Calculated properties

r²SCAN+rVV10 predicts that a free-standing (112) film of 10 cation layers cut from tetragonal (P42/nmc) HfO2 (indexed on a 3.6 × 3.6 × 5.2 Å cell, bare) (remark: not checked against measurements; it may have no barrier to the lower form; only metastable) has a surface stress f along the 5.04 Å cell axis (f > 0 for tension) of -3.36 N/m, a diagonal component of the surface stress tensor perpendicular to the 5.04 Å lattice vector (tension taken as positive) of 3.41 N/m and an absolute off-diagonal component of the surface stress tensor, with one axis along the 5.04 Å cell edge of 1.31 N/m.